titanium(IV) carbide (Fm-3m, cubic), V_Ti–N complex | PBEsol on rescaled r2SCAN geometries (remark: not checked against measurements; the lowest interstitial has a host atom off its site, which may take a high barrier to reach; in the undisturbed crystal it would dissolve less, bind to vacancies much more strongly and perhaps move faster; the lone vacancy reconstructs, with host C displaced off the lattice sites) | log10 of the vacancy-to-host-atom ratio at which half of the nitrogen is trapped at 100 °C -37.9 | log10 of the vacancy-to-host-atom ratio at which half of the nitrogen is trapped at 400 °C -20.6 | log10 of the vacancy-to-host-atom ratio at which half of the nitrogen is trapped at 800 °C -12.7
gold (Fm-3m, cubic), N–vacancy complex | PBEsol on rescaled r2SCAN geometries (remark: not checked against measurements) | log10 of the vacancy-to-host-atom ratio at which half of the nitrogen is trapped at 100 °C -4.6 | log10 of the vacancy-to-host-atom ratio at which half of the nitrogen is trapped at 400 °C -2.9 | log10 of the vacancy-to-host-atom ratio at which half of the nitrogen is trapped at 800 °C -2.2
Os (P63/mmc), N trapped at a vacancy | RPBE on rescaled r2SCAN geometries (remark: not checked against measurements) | log10 of the vacancy-to-host-atom ratio at which half of the nitrogen is trapped at 100 °C -29.1 | log10 of the vacancy-to-host-atom ratio at which half of the nitrogen is trapped at 400 °C -16.3 | log10 of the vacancy-to-host-atom ratio at which half of the nitrogen is trapped at 800 °C -10.4